r2SCAN-L gives L12 Pd₃V (+0.5% biaxial strain in the (001) plane) a net spin moment of 0.35 μB per atom. DFT (r2SCAN) gives Au₉MnTi₂ (P4/mmm) a softest optical mode frequency at q = 0 (negative if unstable) of -25.29 cm⁻¹. DFT (PBEsol) predicts that Co₃Ni₅Ti (Imm2) has an electronic density of states near the Fermi level (within about 0.2 eV) of 1.188 states/eV per atom, a spin polarisation of the electronic states near the Fermi level of -61.70 % and a highest spin moment of any atom of 1.413 μ_B. DFT (r2SCAN) gives Pt₅SbSc (P4/mmm) an electronic density of states near the Fermi level (within about 0.2 eV) of 0.152 states/eV per atom. HSE12 gives Zr3Si (Pm-3m) an electronic density of states near the Fermi level (within about 0.4 eV) of 0.696 states/eV per atom. DFT (r2SCAN) gives GaN₈ScY₆ (P2/m) (+3% biaxial strain in the (001) plane) a volume per atom of 14.3 Å^3/atom. TASK gives Al₂Mg₂O₅ (P6₃/mmc) a conduction-band effective mass of 0.41 m_0. PBEsol+DMFT gives SSe₃TaV (P3m1) (on the lattice of TaSnSSe3) a maximum long-time d-shell magnetic moment in the paramagnetic phase of 1.321 μ_B, a max. d-shell μ_inst of 2.136 μ_B and a quasi-particle mass in units of the bare band mass of 2.035.